DFT results

compound & case & method & remark & result \\
\hline
reaction TiCl4(g) + 13 AlH(CH3)2(g) → Al3Ti(s) + 6 Al(CH3)3(g) + 4 Al(CH3)2Cl(g) + 13/2 H2(g) & - & RPBE//rev-vdW-DF2 & this method missed its lab check, putting depositions too far uphill & electronic reaction energy -6.87 eV; reaction free energy with each gas at 1 bar (200 °C) -6.85 eV; reaction free energy with each gas at 1 bar (300 °C) -6.92 eV; reaction free energy with each gas at 1 bar (400 °C) -6.97 eV \\
Σ55 (9-52)[11-2] symmetric tilt grain boundary in fcc Cu & - & PBEsol + Landauer transport & the same calculation in r2SCAN missed its lab check & specific resistance 0.109 fΩ m²; mean electron reflection probability 11.2 %; Landauer conductance per area 1.023 ×10¹⁵ S/m² \\
amorphous InGaZnO$_4$ quenched at 3 K/ps & In atom (bonded to 5 O at 2.07 to 2.26 Å), pristine, quenched model 8 & HSE06 on r²SCAN geometries & such values missed their lab check, which had only other elements; a learned potential made the glass; the sign means little, as η is near 1 & quadrupole coupling C_Q of ¹¹⁵In 159 MHz \\
oxygen vacancy (V_O) in the vicinity of the Al$_2$O$_3$/GaN(0001) interface & 3.8 Å inside the a-Al$_2$O$_3$ layer, measured from interface 2 with the N-face (000$\bar{1}$) of GaN, site bonded to 4 Al atoms, with the Fermi level at the GaN VBM and the O$_2$ molecule as the chemical-potential reference & HISS & one site in one model; not checked against measurements & formation energy (charge +1) 3.36 eV; formation energy (charge 0) 7.11 eV \\
the gas-phase reaction B(tBu)Cl2 → BHCl2 + Me2C=CH2 & - & CCSD(T)//PBE0-D3(BJ) & not checked against measurements & reaction enthalpy at 298 K 116.9 kJ/mol \\
α-cristobalite SiO$_2$(101) with single silanols (one OH per surface Si) at 4.9 per nm² & reaction O-Hf(C5H5)(NMe2)2* + NH3 → O-Hf(C5H5)(NH2)(NMe2)* + HNMe2 (co-reactant's ligand exchange; following O-H* + HfCp(NMe2)3 → O-Hf(C5H5)(NMe2)2* + HNMe2; the grafted Hf is bonded to one O of the surface), cell cross-section 1.63 nm² parallel to the surface & HSE06-D3(BJ)//r²SCAN+rVV10 & r2SCAN+rVV10 missed its lab check on barriers; a higher saddle may lie on the way; a lower path may exist & activation barrier (from the adsorbed state) 1.23 eV; transition-state energy (relative to the separated reactants) 0.51 eV \\
m-phase ZrO$_2$(010) film between TiN(001) contacts with 5.5 added oxygen atoms per square nanometer & added O atom (bonded to 6 Ti at 2.16 to 2.27 Å; 4.3 Å into the electrode from the electrode's outer plane) at O on N's site (4.3 Å into the electrode from the electrode's outer plane) in a stack & PBEsol ΔSCF on r²SCAN geometries & atoms' shifts narrowly missed their lab check; one small model of the interface; the shift's zero is unsure by a few tenths of an eV; includes this model's interface dipole & core-level O 1s binding-energy shift (relative to the mean line 3 to 5.5 Å from the metal in the monoclinic ZrO2(010) without the defect) 0.75 eV; initial-state part of the O 1s shift (relative to the mean line 3 to 5.5 Å from the metal in the monoclinic ZrO2(010) without the defect) 1.51 eV; final-state (screening) part of the O 1s shift (relative to the mean line 3 to 5.5 Å from the metal in the monoclinic ZrO2(010) without the defect) -0.76 eV \\
isolated neutral Al–Hg atom pair & lowest-energy electronic solution found, classical scattering integral over the repulsive part of the pair potential, energy as E$_{CM}$ & scalar-relativistic Hartree-Fock & not checked against measurements & momentum-transfer cross section (at 100 eV) 4.10 Å²; momentum-transfer cross section (at 300 eV) 2.53 Å²; momentum-transfer cross section (at 1000 eV) 1.30 Å²; momentum-transfer cross section (at 3000 eV) 0.653 Å² \\